At the revTPSS level, post-aragonite SrCO3 (remark: doubtful: it includes the strain energy of another functional's geometry) shows an energy relative to the R3m structure of 56.28 meV/atom.
According to HSE06 hybrid DFT, GaAlP2 (P-4m2, no. 115) (remark: doubtful: it includes the strain energy of another functional's geometry) has an energy relative to the R3m structure of 1.00 meV/atom.
According to BLYP, MgTe (Fm-3m) (remark: doubtful: it includes the strain energy of another functional's geometry) has an energy relative to the R3m structure of 210.9 meV/atom.
According to DFT-LDA, GaAlN2 (P3m1, no. 156) has an energy relative to the R3m structure of -11.28 meV/atom.
According to PBEsol+D3(BJ), GeC (P4_2/mnm, no. 136) has an energy relative to the R3m structure of 113.3 meV/atom.
According to DFT-LDA, GaS (R-3m, no. 166) (remark: doubtful: it includes the strain energy of another functional's geometry) has an energy relative to the R3m structure of 6.58 meV/atom.
At the r2SCAN meta-GGA level, Zn2SSe (P3m1) shows an energy relative to the R3m structure of 3.17 meV/atom.
According to r²SCAN+rVV10, InSe (I4/mmm) (remark: doubtful: it includes the strain energy of another functional's geometry) has an energy relative to the R3m structure of 41.77 meV/atom.